r²SCANh gives Cr in Im-3m a bulk modulus of 108 GPa. Experimentally, it has a bulk modulus of 160 GPa (bcc).

PBEsol gives MnNi in P4/mmm a formation energy of -0.10 eV/atom.

PBE0 predicts that EuVO4 in I41/amd has a theoretical band gap of 4.25 eV.

PBE gives fcc Ca in Fm-3m an isotropic shear modulus of 8.08 GPa, an isotropic Young's modulus of 20.9 GPa, an isotropic Poisson's ratio of 0.296, an elastic constant C11 of 22.3 GPa, an elastic constant C12 of 14.5 GPa and an elastic constant C13 of 14.5 GPa. Experiment gives it a shear modulus of 7.85 GPa (348 K), a Young's modulus of 20 GPa (fcc), a Poisson's ratio of 0.31 (fcc, polycrystal), a C11 of 28 GPa and a C12 of 16 GPa (single crystal).